Computed values

According to r2SCAN meta-GGA, a molecule of O₂ occupying an interstice in an amorphous oxide of In and Zn in the atomic ratio 1:1 (at a site beside a void where it rests at charge 0 as a triplet O2 molecule, with O bonded to Zn at 2.30 Å, In at 2.46 Å, and O bonded to Zn at 2.47 Å, Fermi level at the conduction band minimum, against O2 gas) (remark: a learned potential made the glass; not checked against measurements, and a related check on crystals missed; without dispersion; one site in one model; includes a lasting rearrangement of the glass) has a formation energy (charge -2) of 0.48 eV.
According to r2SCAN meta-GGA, an In atom (with a share of the trapped electrons; neighbours O at 2.13, 2.13 and 2.18 Å; nearest metal Ga at 2.65 Å; 3.42 Å from the defect) at interstitial H (charge -1; as a hydroxyl; nearest metals Zn at 2.5 Å, Zn at 2.7 Å, Zn at 2.8 Å, Zn at 2.8 Å and Ga at 3.0 Å) in amorphous In-Ga-Zn oxide (In:Ga:Zn = 1:1:4) (remark: not checked against measurements; a learned potential made the glass; metals trap two of the electrons, and in HSE06 such forms are almost never as stable as charge +1; without the cell's charged background, about 0.2 eV higher per unit of positive charge; with the core hole its sign may differ) has an initial-state In 1s binding-energy shift (relative to its element's mean in the defect-free film) of 0.62 eV and an initial-state In 1s binding-energy shift (relative to the same atom without the defect) of 0.09 eV.
At the rev-vdW-DF2 level, the reaction Al(CH3CH(CH2)CH3)3* → Al(CH3CH(CH2)CH3)2* + CH3CH(CH2)CH3* on Al/Sc-terminated Al3Sc(111) precovered with 15.3 Al per nm² (2.03 nm² cell) (remark: this method missed its lab check on clean surfaces' barriers; the surface itself rearranges; an adsorbed state may be short-lived; the layer rearranges into a higher form than its reference, and a lower one may exist; no saddle, as the path falls straight to the products; the top lies below the separated reactants or products) shows an energy of the proposed path's top above the adsorbed reactant of -0.09 eV.
According to HSE06 hybrid DFT, Mg_In–Mg_In in cubic indium sesquioxide (ground-state configuration in each charge state) (remark: not checked against measurements) has a lowest principal value of the elastic dipole (positive if it expands the crystal) (charge 0) of -12.2 eV, a middle principal value of the elastic dipole (positive if it expands the crystal) (charge 0) of -7.6 eV and a highest principal value of the elastic dipole (positive if it expands the crystal) (charge 0) of -3.6 eV.
According to r²SCAN ΔSCF, Cᵢ–Ga_Si in 4H-silicon carbide (4H polytype, charge +1, on the Si site with 4 C at 1.89 to 1.90 Å and the C site with 4 Si at 1.89 Å, atom: Ga with 5 C at 1.95 to 2.47 Å, part of the defect) (remark: such values missed their lab check, which had only other elements) has a core-level Ga 2p binding-energy shift (relative to Ga on Si's site at charge -1) of 1.52 eV, an initial-state part of the Ga 2p shift (relative to Ga on Si's site at charge -1) of 1.57 eV and a final-state (screening) part of the Ga 2p shift (relative to Ga on Si's site at charge -1) of -0.05 eV.
At the DD-PBE0 on HSE06 geometries level, Sr_Zr–Cl_O in monoclinic zirconium oxide (P2₁/c) (charge -2, spin 1/2, on the O site with 3 Zr at a mean 2.09 Å, about C1 symmetry, nucleus: Zr with 6 O at 2.03 to 2.30 Å and 1 Cl at 2.49 Å, with the most spin) (remark: not checked against measurements) shows a quadrupole coupling eQVzz/h of ⁹¹Zr of 37.9 MHz.
At the DD-RSH-CAM level, a K_Li center in ferroelectric LN (R3c) (remark: this charge state isn't settled) shows a distance from the K atom to its nearest neighbour, O (charge -1) of 2.33 Å and a displacement of the K atom from the lattice site (charge -1) of 0.51 Å.
At the HSE06 on r²SCAN geometries level, an O atom (bonded to 1 In, 1 Ga and 1 Zn; 3.71 Å from the defect) at interstitial H (charge -1; as H on metal; nearest metals In at 1.8 Å, Ga at 1.9 Å, Ga at 2.3 Å, In at 2.6 Å and Ga at 3.7 Å) in In-Ga-Zn oxide (amorphous, 3:2:1 metal atomic ratio) (remark: such values missed their lab check; a learned potential made the glass; usually not the lowest form at this charge; includes a lasting rearrangement of the glass) shows a quadrupole coupling C_Q of ¹⁷O of 2.40 MHz.
At the HSE06 hybrid DFT level, a vacant O site near the interface of orthorhombic-phase HfO₂(100) on amorphous SiO₂ (0.6 Å from interface 1 in a-SiO₂, coordinated by 1 Hf and 1 Si) (remark: one site in one model; a metastable level; the carrier is trapped on other atoms nearby; not converged with the cell's size; this method missed its lab check; includes rebonding) shows a vertical level above valence band of orthorhombic HfO2 (charge -1 to -2) of 6.14 eV, a relaxation energy after the vertical transition (charge -1 to -2) of 0.98 eV, a vertical level above valence band of orthorhombic HfO2 (charge -2 to -1) of 2.82 eV, a relaxation energy after the vertical transition (charge -2 to -1) of 2.34 eV and a mass-weighted displacement ΔQ between the charge states (-1/-2) of 13.2 amu^½ Å.
According to r2SCAN meta-GGA, Mn diffusing along the (112̄1)[11̄00] STGB of hcp Ru (remark: this method missed its lab check) has an energy of the substitutional Mn above the most stable state of Mn there of 0.00 eV and an energy of the pair of substitutional Mn and a vacancy on Ru sites above the most stable state of Mn there of 1.81 eV.
At the HSE06 hybrid DFT level, Ge dangling bond back-bonded to three Ge atoms, plus added OH, near the GeO₂/Ge(001) interface (depth in Ge = 0.8 Å, relative to interface 1) (remark: one site in one model) shows a net spin moment (charge state 0) of 0.00 μB.
At the optB88-vdW//rev-vdW-DF2 level, CHC(C)CHO/Ir(100) (remark: the same calculation in rev-vdW-DF2 missed its lab check) shows a formation energy (against CH4(g), H2O(g) and H2(g)) of 4.89 eV.
According to HSE06-D3(BJ)//r²SCAN+rVV10, the etch step F(g) → F (on its neighbour Si), with the surface's Si-Si parted (the first reaction of F• near the Si-Si back bond of (*Ge)(*Si)SiF2; once the site has reacted with 1 F2; Ge in place of one of the site's Si neighbours) on dimer-reconstructed Si(100)-(2×1) surface with each dimer atom capped by one F (1.18 nm² surface cell) (remark: not checked against measurements) has a reaction energy (from the separated reactants to the product) of -2.90 eV.
According to HSE06 hybrid DFT, Ni migration by the interstitial mechanism in MgO (Fm-3m) (path: the lowest for long-range travel, charge +2) (remark: a rival form or path lies close; not checked against measurements) has a migration volume (positive if pressure raises the barrier) of 0.4 Å³.
According to HSE06 hybrid DFT, P42/nmc Hf₀.₅Zr₀.₅O₂ containing 3.12 cation% Sr, compensating O vacancies on 1.56% and further uncompensated O vacancies on 1.56% of the O sites (cell and ions relaxed to zero stress, single Zr₁₆Hf₁₅SrO₆₂ SQS cell) (remark: not checked against measurements; the tetragonal cell is distorted, and is tetragonal only on average) has a shortest edge of the pseudocubic cell of 5.096 Å, a middle edge of the pseudocubic cell of 5.098 Å and a longest edge of the pseudocubic cell of 5.175 Å.
At the r²SCAN+rVV10 level, the reaction O-H* + O-SiF3* → (O)2SiF2* + HF (later ligand exchange; following O-H* + SiF4 → O-SiF3* + HF; the grafted Si is bonded to one O of the surface) on non-crystalline SiO₂ with 4.1 surface OH per nm² (1.45 nm² surface cell) (remark: one patch of a glass that a learned potential made) shows a lower bound on the transition state's imaginary frequency of 174 cm-1.
At the DFT (PBEsol) level, Ta substituting for Ni at the Σ3 (112)[11̄0] symmetric tilt grain boundary in NiAl with the CsCl structure (1 solute atom per 0.80 nm²) (remark: not checked against measurements) shows a segregation energy from a substitutional site in bulk NiAl (negative if bound) (most stable site) of -0.79 eV.
At the r²SCAN+rVV10 level, an antiparallel bilayer of MoGe2N4 in AbBcBbA BaAcAaB stacking (sites labeled bottom to top, uppercase for anions and lowercase for cations) shows an interlayer spacing between the facing atomic planes of 2.757 Å, an interlayer shear mode of rigid layers of 23.2 cm-1 and an interlayer breathing mode of rigid layers of 32.5 cm-1.
According to rev-vdW-DF2, CH₃C(O)CHCCCH/Rh(100) has a net Bader charge on the adsorbate of -0.76 e, a work function change on adsorption (one adsorbate per 1.16 nm²) of -0.64 eV and a highest harmonic wavenumber of the adsorbate of 3042 cm-1.
According to r²SCAN+rVV10, an unsupported (110) slab of rutile GeO₂ (space group P42/mnm) containing 4 cation layers (2 by 1 cell, each surface having taken up 4 HF for every 36 Å²) (remark: not checked against measurements) has a change from the bulk in the spacing between cation layers 1 and 2 (counted from the surface, mean of both faces) of 0.1 % and a change from the bulk in the spacing between cation layers 2 and 3 (counted from the surface, mean of both faces) of 0.0 %.
According to rev-vdW-DF2, Co(CO)₄* → Co(CO)₃* + CO* on the Co/Si-terminated CoSi(100) surface with 20.5 preadsorbed Co atoms/nm² (surface cell area 1.17 nm²) (remark: this method missed its lab check on clean surfaces' barriers; an adsorbed state may be short-lived; it may split as it lands) has an activation barrier from the adsorbed reactant of 0.03 eV.
According to HSE06 hybrid DFT, a Hg_Ga center in beta-gallia (charge +1, spin 1, on the Ga site with 6 O at a mean 2.00 Å, about Cs symmetry, nucleus: Hg with 6 O at 2.09 to 2.20 Å, part of the defect and with the most spin) (remark: the isotropic part lacks core polarization) has a principal ¹⁹⁹Hg hyperfine value (smallest in size) of -1686 MHz, a principal ¹⁹⁹Hg hyperfine value (middle in size) of -1692 MHz and a principal ¹⁹⁹Hg hyperfine value (largest in size) of -1743 MHz.
According to HSE06 hybrid DFT, the oxygen-vacancy–fluorine complex near the interface of SiO₂-capped GaN(11̄00) (depth in a-SiO₂ = 0.7 Å, relative to interface 1) (remark: one site in one model) has a net spin moment (charge state -1) of 0.00 μB, a length of the F atom's shortest bond, to Si (charge state -1) of 1.622 Å and an intrinsic atomic orbital (IAO) charge of the F atom (charge state -1) of -0.47 e.
At the r²SCAN+rVV10 level, cerium-doped HfO₂ in the polar Pca2_1 phase, Ce on 12.5% of cation sites (Hf₂₈Ce₄O₆₄ SQS (one configuration), (111) film strained biaxially by +2%, collective polarization reversal with role reversal of polar and spacer layers) (remark: not checked against measurements) shows an energy of the reversed state relative to the start, with the dopants left in place of 6.4 meV per formula unit, a spontaneous polarization (half the charge switched along c) of 44.0 μC/cm² and a spontaneous polarization (normal to the film) of 25.0 μC/cm².